Compound	Space group	System	Theory	Remark	Substitutional energy [eV]
SSeW	P-6m2, No. 187	substitutional N impurity at the Se site (N_Se), sublattice concentration 1/8	PBE+D3(BJ)	-	0.89
Ge₃N₈Si₃	P-6, No. 174	substitutional Sb impurity at the Ge site (Sb_Ge), sublattice concentration 1/6	DFT (PBEsol)	-	4.04
Pb₃S₂Se	I4/mmm, No. 139	substitutional I impurity at the Se site (I_Se), sublattice concentration 1/5	DFT (PBEsol)	-	0.59
RuPtO4	Cmmm	F substituting for O (next to 1 Pt and 2 Ru), 1 in 16	DFT (PBEsol)	-	0.01
Ge₂S₅Sc₂	P-3m1, No. 164	substitutional Ti impurity at the Sc site (Ti_Sc), sublattice concentration 1/8	SevenNet-0 (machine-learned potential)	doubtful: it includes the strain energy of another functional's geometry	1.51
GaGeO₇ScSi	P1, No. 1	substitutional Sn impurity at the Ge site (Sn_Ge), sublattice concentration 1/4	r2SCAN meta-GGA	-	0.53
C₅Si₄Ta	P3m1, No. 156	substitutional N impurity at the C site (N_C) (site 3 of 5), sublattice concentration 1/20	PET-OMAD-S (machine-learned potential)	-	-1.79
C₂CaMgN₄	C2/m, No. 12	substitutional Sr impurity at the Ca site (Sr_Ca), sublattice concentration 1/4	DFT (PBEsol)	-	0.51
WMo3Se2Te6	Imm2	Sb substituting for Se, 1 in 4	WC	doubtful: it includes the strain energy of another functional's geometry	1.69
LiBi	P4/mmm	Ge substituting for Bi, 1 in 16	r2SCAN meta-GGA	-	0.67
MoS₃TeW	P3m1, No. 156	substitutional Ga impurity at the W site (Ga_W) (next to 3 S and 3 Te), sublattice concentration 1/6	vdW-DF-cx	doubtful: it includes the strain energy of another functional's geometry	2.87
In₄SSe₃	P3m1, No. 156	substitutional Cl impurity at the S site (Cl_S), sublattice concentration 1/4	PBE+D3(BJ)	doubtful	0.49
TiPtSe2Te2	-	Sb substituting for Te (next to 3 Ti) in a sheet, 1 in 8	MACE-MPA-0 (machine-learned potential)	-	1.08
As₆BGa₅	Pmm2, No. 25	substitutional Sb impurity at the As site (Sb_As) (site 4 of 4), sublattice concentration 1/12	DFT (PBEsol)	-	0.62
CHfMo	P3m1, No. 156	substitutional N impurity at the C site (N_C), sublattice concentration 1/9	RPBE	doubtful: it includes the strain energy of another functional's geometry	-0.84
Al₆As₄PSb	P3m1, No. 156	substitutional Si impurity at the As site (Si_As) (site 3 of 4), sublattice concentration 1/16	PET-MAD-S 1.6 (machine-learned potential)	-	2.06
ZrSi2	Fddd	Ge substituting for Si, 1 in 24	DFT (PBEsol)	doubtful: it includes the strain energy of another functional's geometry	0.09
Mo₃S₈W	P-6m2, No. 187	substitutional Br impurity at the S site (Br_S) (site 4 of 4), sublattice concentration 1/24	DFT-LDA	doubtful: it includes the strain energy of another functional's geometry	1.71
Ge₂SiSn	P3m1, No. 156	substitutional As impurity at the Ge site (As_Ge) (site 1 of 6), sublattice concentration 1/18	DFT (PBE)	doubtful	0.39
D024 HfPt₃	P6₃/mmc, No. 194	substitutional Y impurity at the Hf site (Y_Hf) (site 1 of 2), sublattice concentration 1/8	DFT (PBEsol)	-	0.32
AsGa₂Sb	Pmm2, No. 25	substitutional S impurity at the As site (S_As) (site 2 of 2), sublattice concentration 1/6	DFT (PBE)	-	0.18
Hf₃NZn	Cmcm, No. 63	substitutional O impurity at the N site (O_N), sublattice concentration 1/6	r2SCAN+rVV10	-	-1.32
rutile-type ruthenium dioxide	-	substitutional P impurity at the O site (P_O), sublattice concentration 1/16	LAK	doubtful: it includes the strain energy of another functional's geometry	3.91
N₅Ti₄Zr	R-3m, No. 166	substitutional B impurity at the N site (B_N) (site 1 of 3), sublattice concentration 1/20	DFT (PBEsol)	-	2.61